{"formula": "tetragonal Hf1 O4 Si1", "sg": "I4_1/amd, #141", "case": "nitrogen-phosphorus pair (N(O)–P(Si)), charge +1, spin 1/2, about Cs symmetry, nucleus: N with 1 P at 1.63 Å and 2 Hf at 2.24 to 2.32 Å, part of the defect and with the most spin", "xc": "PBEsol on HSE06 geometries", "isotropic part of the nitrogen-14 hyperfine tensor [MHz]": 17.6, "axial part b of the ¹⁴N hyperfine interaction (A∥ = a_iso + 2b) [MHz]": 33.6, "¹⁴N nuclear quadrupole coupling constant [MHz]": 4.68, "spin density integrated over the atom's Voronoi cell [electrons]": 0.729}
{"formula": "tetragonal Sn", "sg": "I4_1/amd, #141", "case": "A5-type structure, uniaxial tensile stress along [110], all other stress components zero", "xc": "r2SCAN", "lateral strain normal to both the tensile axis and [001] at 1% elongation [%]": -0.3, "lateral strain normal to both the tensile axis and [001] at 2.5% elongation [%]": -0.7, "lateral strain normal to both the tensile axis and [001] at 5% elongation [%]": -1.3, "lateral strain normal to both the tensile axis and [001] at 7.5% elongation [%]": -2.1, "lateral strain normal to both the tensile axis and [001] at 10% elongation [%]": -3.0, "lateral strain normal to both the tensile axis and [001] at 12.5% elongation [%]": -4.3}
{"formula": "cubic Al1 Rh1", "sg": "Pm-3m, #221", "case": "vacancy-mediated migration of niobium, occupying the Al lattice site, associated with a missing Al atom", "xc": "r2SCAN", "remark": "not checked against measurements; activation energies built on it missed their lab check", "3D migration barrier [eV]": 3.05, "energy of the highest solute–vacancy exchange transition state above the lowest-energy solute–vacancy pair [eV]": 3.05}
{"formula": "Al(CH3CH(CH2)CH3)3Cl adsorbed on the Al-terminated Ni2Al3(10-11) surface", "xc": "rev-vdW-DF2", "Bader charge on the adsorbate (net) [e]": -1.03, "ΔΦ (after minus before adsorption) at one adsorbate per 1.93 nm² [eV]": 0.11, "top harmonic vibrational frequency of the adsorbed species [1/cm]": 3017}
{"formula": "wurtzite CdSe", "sg": "P63mc", "case": "Sr on Cd's site", "xc": "DD-RSH-CAM", "remark": "this charge state isn't settled", "shortest Sr–Se separation, defect charge 0 [Å]": 2.88, "strontium displacement from the lattice site in the 0 charge state [Å]": 0.11}
{"formula": "V monomer on W(110)", "xc": "r2SCAN+rVV10", "remark": "this method missed its lab check on metal adatoms; functionals disagree on its spin", "energy change on adsorbing an isolated atom on the surface (negative if bound) [eV]": -4.696}
{"formula": "a Ge dangling bond (backed by two Si and one Ge) near the interface of SiO2 on relaxed Si0.5Ge0.5(001)", "case": "0.5 Å into the Si0.5Ge0.5 from interface 2, total charge 0, reaction: Ge-H → bare Ge + H in a nearby bond", "xc": "RPBE + transition-state theory with a kT/h prefactor", "remark": "one path at one site in one model; more than one step, with one saddle converged; the same calculation in HSE06 missed its lab check", "log10 of the ZPE-corrected forward rate constant in s⁻¹ at 125 °C": -10.8, "log10 of the ZPE-corrected forward rate constant in s⁻¹ at 400 °C": -0.9}
{"formula": "atomic N adsorbed on Ir(111) precovered with 2.5 Me-amd per nm²", "case": "1.61 nm² cell, Me-amd: N,N'-dimethylacetamidinate", "xc": "RPBE//rev-vdW-DF2", "remark": "the same calculation in rev-vdW-DF2 missed its lab check on clean surfaces; the clean surface's cell may differ in width", "change in adsorption energy relative to the clean surface (positive = weaker binding) [eV]": -0.17}